First-principles data

According to LDA, MgHg2ZnSe4 in R3m (uniaxial strain ε = +0.8% along [0001]) has an energy relative to the unstrained cell of 0.339 meV/atom and a uniaxial stress, positive in tension of 0.529 GPa.
According to HSE, AlIn3AsBi3 in Pmm2 has a density of states within about 0.4 eV of the Fermi level of 0.036 states/eV per atom and an energy of mixing from Al4AsBi3 and In4AsBi3 in the Pmm2 structure of 8.681 meV/atom.
At the GGA-PBEsol level, Ga5PBi3Sb in Imm2 (remark: without LO-TO splitting) shows a highest zone-center phonon of 287 cm⁻¹.
At the GGA-PBEsol level, VMnIrNi in Pmmm (remark: doubtful) shows a lowest optical phonon at the zone centre (negative if imaginary) of 153.0 cm⁻¹.
At the HSE06+D3(BJ) level, VSnS2Se2 in P-3m1 (-2% biaxial strain in the (0001) plane) shows a largest spin moment on one atom of 1.293 μB, an energy relative to the unstrained cell of 8.609 meV/atom and a mean in-plane stress, positive in tension of -3.424 GPa.
At the MS1 level, Fe2CoMn2Ni in P4mm (lattice fixed to that of Fe2CoPt2Ni) shows a magnetic moment of 2.62 μB per atom.
According to r²SCAN, BaNi3 in R-3m (+1% uniaxial strain along [0001]) has a lattice constant a of 4.080 Å, a lattice constant c of 16.11 Å, a density of 6.723 g/cm³, a mean distance to the nearest neighbour of 2.499 Å, a shortest distance from Ba to its first shell of neighbours of 2.900 Å and a longest distance from Ba to its first shell of neighbours of 2.900 Å.
According to rVV10, Ni2Ag3 in R-3m (remark: doubtful: it includes the strain energy of another functional's geometry) has a formation energy of 0.24 eV per atom.
According to PET-OMat-S (machine-learned potential), Sc2CuAg2 in I4/mmm has a highest zone-centre vibration of the computed cell of 224.0 cm⁻¹.
At the vdW-DF-cx level, NbRh in P4/mmm (+2.4% shear strain between [100] and [001]) shows a lowest optical phonon at the zone centre (negative if imaginary) of 152.2 cm⁻¹.
According to AM05, InSn in P4/mmm has a lowest optical phonon at the zone centre (negative if imaginary) of 25.56 cm⁻¹.
At the r²SCAN level, ScLaInSn in F-43m shows a formation energy of -0.56 eV per atom.